{"compound": "Mg₅ZnS₆", "space_group": "Cmmm", "method": "r2SCAN meta-GGA", "remark": "doubtful: it includes the strain energy of another functional's geometry", "E_form [eV per atom]": -1.51}
{"compound": "CuInSe2", "space_group": "P-4m2", "method": "r2SCAN meta-GGA", "min. optical phonon freq. at Γ (imag. as negative) [cm^-1]": 52.14}
{"compound": "ordered Sc₀.₆Al₀.₄N", "space_group": "C2/m", "method": "PET-OMAD-S (machine-learned potential)", "remark": "without LO-TO splitting", "highest Γ-point phonon frequency [cm^-1]": 724}
{"compound": "AgCu₂Sn", "space_group": "P6̄m2", "system": "+1.6% biaxial strain in (0001), no Poisson relaxation", "method": "DFT-LDA", "D(E) averaged from about 0.2 eV below to about 0.2 eV above E_F [states/eV per atom]": 0.423, "⟨v_F⟩ [10⁵ m/s]": 9.120, "strain energy per atom [meV/atom]": 6.125, "mean in-plane stress (negative in compression) [GPa]": 3.354}
{"compound": "Al₃BN₄", "space_group": "P4̄3m", "system": "biaxial ε_∥ = +1.2%, (001) plane", "method": "HSE06@PBE", "theoretical band gap E_g [eV]": 4.51}
{"compound": "Ir2Si", "space_group": "P63/mmc", "system": "at 10 GPa", "method": "DFT (PBEsol)", "D(E) averaged from about 0.2 eV below to about 0.2 eV above E_F [states/eV per atom]": 0.458}
{"compound": "ScFePd", "space_group": "Imma", "system": "constrained to the ScRuPd lattice", "method": "DFT (PBE)", "average nearest-neighbor distance ⟨d_NN⟩ [angstrom]": 2.690, "average of the 6 shortest interatomic distances from the Fe site [angstrom]": 2.601}
{"compound": "HfMoCN", "space_group": "R3m", "system": "on the lattice of TiMoCN", "method": "r2SCAN meta-GGA", "average nearest-neighbor distance ⟨d_NN⟩ [angstrom]": 2.130, "average of the 6 shortest interatomic distances from the Hf site [angstrom]": 2.164}
{"compound": "CoV2S2Se2", "space_group": "Cm", "method": "DFT-LDA", "D(E) averaged from about 0.2 eV below to about 0.2 eV above E_F [states/eV per atom]": 0.671}
{"compound": "Y₂Sc₂GaN₅", "space_group": "C2/m", "system": "constrained to the Y₂Sc₂InN₅ lattice", "method": "DFT (PBEsol)", "conduction-band effective mass [m0]": 0.31}
{"compound": "MoSeTe", "space_group": "P6₃mc", "system": "under 8 GPa pressure", "method": "DFT-LDA", "conduction-band effective mass [m0]": 0.41}
{"compound": "Ti3VSi2Ge2", "space_group": "Pmmm", "method": "DFT (PBE)", "remark": "doubtful: the average over energy may be far from the value at the Fermi level itself, and can even change the other way", "D(E) averaged from about 0.2 eV below to about 0.2 eV above E_F [states/eV per atom]": 0.679}
{"compound": "ordered Ta₁.₅Nb₁.₅Zn₂", "space_group": "Amm2", "method": "r2SCAN meta-GGA", "a [angstrom]": 3.451, "cell length c [angstrom]": 9.757, "average of the 9 shortest interatomic distances from the Zn site [angstrom]": 2.662}
{"compound": "W2Pt", "space_group": "Fm-3m", "method": "r2SCAN+rVV10", "E_form [eV per atom]": 0.95}
{"compound": "RbAuSe", "space_group": "Cmcm", "system": "biaxial ε_∥ = +4.5%, (001) plane", "method": "DFT (PBEsol)", "maximum first-shell Rb–neighbour separation r_max [angstrom]": 4.149, "perpendicular strain ε_⊥ along the (001) normal [%]": -3.111}
{"compound": "ordered Zr₀.₂₅Ti₀.₇₅MoSi₂", "space_group": "C2", "method": "MACE-MPA-0 (machine-learned potential)", "remark": "doubtful: it relaxed to a cell whose proportions differ from the given one's by over 8%", "min. optical phonon freq. at Γ (imag. as negative) [cm^-1]": -70.56}
{"compound": "Ba₂Bi₂Se₅", "space_group": "P3̄m1", "method": "r2SCAN+rVV10", "conduction-band effective mass [m0]": 0.26}
{"compound": "Cd4S3Se", "space_group": "Pm", "method": "DFT-LDA", "conduction-band effective mass [m0]": 0.08}
{"compound": "ordered ReS₁.₂₅Se₀.₂₅Te₀.₅", "space_group": "P3m1", "system": "under 2 GPa pressure", "method": "DFT-LDA", "total magnetic moment per atom [μB per atom]": 0.00}
{"compound": "SnSi₅", "space_group": "Imm2", "method": "DFT (PBE)", "remark": "doubtful", "conduction-band effective mass [m0]": 0.27}
{"compound": "MoReS4", "space_group": "R3m", "method": "r2SCAN+rVV10", "remark": "doubtful: it includes the strain energy of another functional's geometry", "E_form [eV per atom]": -0.71}
{"compound": "Mn₂PdAu", "space_group": "Fm3̄m", "method": "rVV10", "remark": "not the ground state", "D(E) averaged from about 0.2 eV below to about 0.2 eV above E_F [states/eV per atom]": 0.631, "⟨v_F⟩ [10⁵ m/s]": 5.849, "spin polarization near the Fermi level [%]": -48.64, "max. atomic spin moment m_s [Bohr magnetons]": 3.884}
{"compound": "GdRuNiSi₂", "space_group": "I4̄m2", "system": "[001] axis strained uniaxially by +0.75%", "method": "DFT (PBE)", "average strain perpendicular to the loading direction [%]": -0.204}
{"compound": "ordered SnS₀.₅Se₁.₅", "space_group": "P3m1", "system": "constrained to the Pt₂SSe₃ lattice", "method": "rev-vdW-DF2", "average nearest-neighbor distance ⟨d_NN⟩ [angstrom]": 2.624, "average of the 6 shortest interatomic distances from the Sn site [angstrom]": 2.632}
{"compound": "Al₆P₅N", "space_group": "P31m", "system": "+2.4% biaxial strain in (0001), no Poisson relaxation", "method": "DFT (PBEsol)", "remark": "without LO-TO splitting", "highest Γ-point phonon frequency [cm^-1]": 571}
{"compound": "Li₂BiSbS₄", "space_group": "Pmma", "method": "HSEsol", "theoretical band gap E_g [eV]": 0.00}
{"compound": "B2 TiCu", "method": "r2SCAN meta-GGA", "total magnetic moment per atom [μB per atom]": 0.50}
{"compound": "ZnCdSn2O6", "space_group": "Cm", "system": "-2.25% uniaxial strain along [001]", "method": "SevenNet-l3i5 (machine-learned potential)", "strain energy per atom [meV/atom]": 0.745, "σ (uniaxial, tension positive) [GPa]": -0.816}
{"compound": "SnSe₂", "system": "ultrathin sheet, +6% in-plane biaxial strain", "method": "optB88-vdW", "valence band maximum below the vacuum level [eV]": 6.64}
{"compound": "Y₂GeSiO₇", "space_group": "Cm", "method": "r2SCAN meta-GGA", "conduction-band effective mass [m0]": 0.49}
{"compound": "Cd₄Al₆O₁₂S", "space_group": "I4̄3m", "method": "SevenNet-l3i5+D3(BJ) (machine-learned potential)", "E_form [eV per atom]": -2.35}
{"compound": "InNbO₄", "space_group": "P4̄m2", "system": "under 6 GPa pressure", "method": "DFT (PBEsol)", "a [angstrom]": 3.480, "cell length c [angstrom]": 5.353, "calculated density [g/cc]": 6.962, "average nearest-neighbor distance ⟨d_NN⟩ [angstrom]": 2.010, "shortest Nb–X distance (X in the first shell) [angstrom]": 1.947, "maximum first-shell Nb–neighbour separation r_max [angstrom]": 1.947}